According to r²SCAN, LaBi₃Ge₃Se₉S₃ (R3c, rhombohedral) has a rigidity modulus of 20 GPa and an elastic modulus of 50 GPa.
At the Boltzmann equation in r²SCAN level, Pb₂DyTaO₆ (P2₁/c, monoclinic) (temperature: 300) shows a directionally averaged lattice thermal conductivity κ_L at 300 K from the r2SCAN phonon BTE of 1.06 W/m-K, a lattice thermal conductivity along the least conductive direction at 300 K (BTE, r2SCAN) of 0.91 W/m-K, a lattice thermal conductivity anisotropy ratio κ_max/κ_min at 300 K (BTE, r2SCAN) of 1.32, a mean phonon Γ/ω (r2SCAN, 300 K) of 7.4 % and a wave-like tunneling fraction of the lattice thermal conductivity at 300 K calculated with r2SCAN of 56 %.
According to r²SCAN, Ni₂₀Cd₉ (P321, trigonal) has a volume per atom of 14.0 Å3/atom.
At the r²SCAN level, LiSc₃As₂TeS (P2₁/m, monoclinic) shows a volume per atom of 21.7 Å3/atom.